{"formula": "wurtzite AlN", "sg": "P6_3mc", "case": "Y(Al)–N(i) pair, charge 0, spin 1/2, about Cs symmetry, nucleus: Al with 4 N at 1.79 to 1.88 Å, 1.79 Å from the atom with the most spin, mean of 2 alike", "xc": "hybrid DFT (HSE06)", "remark": "the isotropic part lacks core polarization", "²⁷Al isotropic hyperfine coupling constant [MHz]": 28.9, "axial part b of the aluminum-27 hyperfine interaction (A∥ = A_iso + 2b) [MHz]": 6.58}
{"formula": "corundum (Al2O3)", "case": "C(Al)–Mg(Al) pair, charge -1, spin 1/2, about C1 symmetry, nucleus: Al with 6 O at 1.76 to 2.08 Å, 2.9 Å from the atom with the most spin", "xc": "r2SCAN on HSE06 geometries", "remark": "the isotropic part lacks core polarization", "²⁷Al isotropic hyperfine coupling constant [MHz]": 15.0, "axial part b of the aluminum-27 hyperfine interaction (A∥ = A_iso + 2b) [MHz]": 1.56}